DFT results

| Compound | Case | Method | Remark | Result |
|---|---|---|---|---|
| unsupported 6-cation-layer HfO2 (001) slab cleaved from the monoclinic P21/c phase | unpassivated slab, 2×1 in-plane supercell, 1 Ca in place of Hf and 1 missing O per 53 Å², dopants in the second cation plane | r2SCAN on r2SCAN+rVV10 geometries | not checked against measurements; includes a lasting rearrangement of the host; includes a move of the O vacancy to the surface | E_sol(Ca) per Ca, rocksalt CaO absorbed, monoclinic HfO2 expelled 0.862 eV per Ca; E_vac offset change vs. undoped film (dopant-side face − far face) -0.24 eV |
| substrate-free ultrathin film of anatase-type TiO2 (parent space group I41/amd, (101) orientation, 6 cation layers) | p(2×1), clean surfaces, 1 substitutional Ca at Ti sites with 1 O vacancy per 39 Å² cell, dopants in the surface cation layer | PBEsol on r2SCAN+rVV10 geometries | not checked against measurements | solution energy (taking up rock-salt CaO and giving off rutile TiO2) 0.313 eV per Ca; E_vac offset change vs. undoped film (dopant-side face − far face) -1.44 eV |